Crystal; Space group; Case; Functional; Remark; Result; experiment
orthorhombic TaWB2; #38; species: O2; r²SCAN; -; "energy liberated on incorporation of O2 7.89 eV per molecule; O2 uptake by weight in the first reaction step 16.6 %"; -
monoclinic NiAu8Sc7S16; #12; -; r2SCANh; -; "maximum on-site magnetic moment 1.10 Bohr magnetons; magnetisation μ0M 0.02 T"; -
triclinic TlSnS3; #2; -; r2SCAN+rVV10; -; magnetic moment per atom 0.00 μB/atom; -
triclinic MoTe7S8O32; #1; -; HSE06; -; calculated VBM–CBM gap 2.43 eV; -
hexagonal MgV36Rh17C18; #187; -; r²SCAN; -; magnetic moment per atom 0.00 μB/atom; -
pyrite RuS2; #205; -; HSE06+D3; -; formation enthalpy -0.92 eV per atom; formation enthalpy -48.1 kcal/mol, or -0.695 eV/atom (298 K)
monoclinic TlLa(CO3)2; #15; (0 0 1)-oriented surface; r2SCAN+rVV10; -; surface energy per unit area 0.44 J/m²; -
orthorhombic ZnSiN2; -; -; r²SCAN; -; "vertical energy gap from the conduction band edge to the next band up 2.28 eV; smallest energy separation to the next band among states near the valence band maximum 0.00 eV; hole effective mass in the lightest direction 0.60 m_e; largest principal effective mass of holes 4.42 m_e; depth of the highest opposite-spin valence state below the valence band maximum 0.00 eV; energy separation between the highest and second-highest valence bands at the VBM k-point 0.00 eV"; -
trigonal BaLa8CoSi6O26; #143; N interstitial defect (N_i); r2SCAN+U; with one O atom pushed out of its site; "N–host binding energy for a single guest atom -3.31 eV; relaxation volume Ω_rel of an interstitial nitrogen atom 8.1 Å^3"; -
monoclinic SbSi31O64; #5; -; r²SCAN; -; "density 2.40 g/cm^3; energy relative to competing phases 30 meV atom⁻¹; atomisation energy per atom 6.37 eV per atom"; -
hexagonal LaNi3Cu2; #191; -; PBEsol; -; "density 8.64 g/cm^3; energy relative to competing phases -2 meV atom⁻¹; N(EF) 0.59 per eV per atom"; -
ZrCu4Ag; F-43m; (111) surface; r²SCAN; -; surface energy per unit area 1.76 J/m²; -
triclinic InMo6Se4S4; #1; -; r2SCAN+rVV10; -; bulk modulus B 69 GPa; -
tetragonal Cs2NiO2; #139; -; r²SCAN; -; "density 4.51 g/cm^3; energy relative to competing phases -51 meV atom⁻¹; atomisation energy per atom 3.64 eV per atom"; -
half-Heusler MgCuBi; -; (1 1 0)-oriented surface; r²SCAN; -; WF 3.96 eV; -
wurtz-stannite Li2CdGeO4; -; -; r2SCAN+rVV10; -; magnetic moment per atom 0.00 μB/atom; -